Computed values

crystal	case	method	remark	oxygen-17 quadrupolar coupling C_Q [MHz]
InGaZnO4 in the amorphous state	O atom (bonded to 1 Ga and 2 Zn; 2.72 Å from the defect) at interstitial H (charge -1; as H on metal; nearest metals Zn at 1.8 Å, Ga at 1.8 Å, In at 2.1 Å, In at 2.7 Å and Zn at 3.1 Å)	HSE06 on r2SCAN geometries	such values missed their lab check; a learned potential made the glass; usually not the lowest form at this charge; the sign means little, as η is near 1	4.48